Calculated properties

NiSn₂ in Pnnm, No. 58 by r2SCAN => E_form -0.1 eV/atom